compound & system & functional & remark & BE(W 4f7/2) relative to the Fermi edge with single-line experimental calibration [eV] & W 4f7/2 chemical shift referenced to the substrate's own W 4f7/2 line [eV] & W 4f7/2 CLS in the initial-state approximation, relative to the substrate peak [eV] & W 4f7/2 final-state shift vs. the substrate line [eV] \\
\hline
bare W(110) & surface W atom (bonded to 10 W, and to Cl and Ti of the adsorbate; 0.1 Å above the adsorbate-free surface's top heavy atom; one of 2 alike) beside the adsorbed product of the step TiCl3* → TiCl2* + Cl* (earlier: TiCl4 dissociates at its bond to Cl), coverage 0.88 per nm² & r2SCAN ΔSCF on r2SCAN+rVV10 geometries & its lab check passed, but had no case like this; the product may have lower forms & 31.34 & -0.05 & 0.09 & -0.14 \\